Simulation summary

Formula  System  Theory  Remark  Smallest pseudocubic lattice constant [Å]  Intermediate edge length of the pseudocubic cell [Å]  Longest cell edge in the pseudocubic setting [Å]
monoclinic (P21/c) HfO2 with La on 6.25% of the cation sites, Ce on 3.12% of the cation sites and compensating vacancies on 1.56% of the O sites  stress-free, one quasi-random Hf29La2CeO63 cell  LDA  not checked against measurements  5.086  5.187  5.224